{"compound": "monoclinic ZrTi2Te4", "space_group": "C2/m", "method": "r2SCAN+rVV10", "fractional change in magnetic moment per fractional change in volume": 2.56, "hydrostatic bulk modulus [GPa]": 53.9}
{"compound": "Zr6Fe2Pd", "space_group": "Immm", "method": "r2SCAN", "Zr 4d partial density of states at the Fermi level per eV per Zr atom": 0.92, "Fe 3d partial density of states at the Fermi level per eV per Fe atom": 0.64, "Pd 4d partial density of states at the Fermi level per eV per Pd atom": 0.24}